B_Si defect at film site 12 of Si/a-Ti0.50Si0.50 interface sample 18 (coordination environment: 8 Ti, 1 Si) by r2SCAN → volume added by the dopant -7.24 Å³, energy left once the dopant is taken out 9e-05 eV, volume change left once the dopant is taken out, in size 0.17 Å³
B-doped a-Ti0.50(Si,Ge)0.50/Si0.5Ge0.5 contact (sample 4, dopant on Ge site 3 in plane 1, next to 4 Ti, 2 Ge and 1 Si) by r2SCAN → volume added by the dopant -10.2 Å³, energy left once the dopant is taken out 0.00050 eV, volume change left once the dopant is taken out, in size 0.42 Å³
Ga-doped a-Ti0.33Si0.67/Si contact sample 4 (dopant on Si site 3, layer 1, coordination: 1 Ti + 3 Si) by r2SCAN → volume added by the dopant 3.87 Å³, energy left once the dopant is taken out 0.00095 eV, volume change left once the dopant is taken out, in size 0.22 Å³
In substituting for Si in plane 3 (site 4, 4 Si neighbors) at the a-Ti0.62Si0.38/Si interface, sample 2 by r2SCAN → volume added by the dopant 5.87 Å³, energy left once the dopant is taken out 0.00062 eV, volume change left once the dopant is taken out, in size 0.19 Å³
P substituting for Si in plane 3 (site 1, 4 Si neighbors) at the a-Ti0.33Si0.67/Si interface, sample 4 by r2SCAN → volume added by the dopant -3.43 Å³, energy left once the dopant is taken out 5e-05 eV, volume change left once the dopant is taken out, in size 0.24 Å³
phosphorus in place of germanium at site 1, coordinated to 3 Ti and 2 Si, inside the amorphous Ti0.62(Si,Ge)0.38 layer contacting the Si0.5Ge0.5 substrate (sample 1) by r2SCAN → volume added by the dopant -1.08 Å³, energy left once the dopant is taken out 0.00030 eV, volume change left once the dopant is taken out, in size 0.17 Å³
C-on-Ge substitutional defect with 5 Ti and 1 Ge neighbours in the amorphous Ti0.50(Si,Ge)0.50 overlayer on Si0.5Ge0.5 (contact sample 13, site 1) by r2SCAN → volume added by the dopant -2.57 Å³, energy left once the dopant is taken out 0.0010 eV, volume change left once the dopant is taken out, in size 0.011 Å³
As substituting for Si in plane 4 (site 1, 4 Si neighbors) at the a-Ti0.50Si0.50/Si interface, sample 14 by r2SCAN → volume added by the dopant 3.01 Å³, energy left once the dopant is taken out 0.00089 eV, volume change left once the dopant is taken out, in size 0.33 Å³
Sb_Si in the film at the a-Ti0.50Si0.50/Si interface (wide sample 9, site 1, coordination: 2 Ti, 2 Si) by r2SCAN → volume added by the dopant 7.52 Å³, energy left once the dopant is taken out 0.00077 eV, volume change left once the dopant is taken out, in size 0.16 Å³
P for Si in plane 2 (site 1, with 4 Si as neighbours) at a contact of amorphous Ni0.50Si0.50 on Si, sample 3 by r2SCAN → volume added by the dopant -0.849 Å³, energy left once the dopant is taken out 0.00082 eV, volume change left once the dopant is taken out, in size 0.35 Å³
S substituting for Si in plane 2 (site 2, 4 Si neighbors) at the a-Ni0.50Si0.50/Si interface, sample 4 by r2SCAN → volume added by the dopant 4.06 Å³, energy left once the dopant is taken out -7e-05 eV, volume change left once the dopant is taken out, in size 0.27 Å³
Sb substituting for Si in atomic layer 2 (site 3, coordinated by 1 Ti, 2 Ge and 2 Si) in sample 2 of an amorphous Ti0.62(Si,Ge)0.38 contact on Si0.5Ge0.5 by r2SCAN → volume added by the dopant 6.12 Å³, energy left once the dopant is taken out -0.023 eV, volume change left once the dopant is taken out, in size 3.6 Å³
Al for Ge in plane 3 (site 3, with 2 Ge and 2 Si as neighbours) at a contact of amorphous Ti0.50(Si,Ge)0.50 on Si0.5Ge0.5, sample 10 by r2SCAN → volume added by the dopant -3.53 Å³, energy left once the dopant is taken out 0.00014 eV, volume change left once the dopant is taken out, in size 0.092 Å³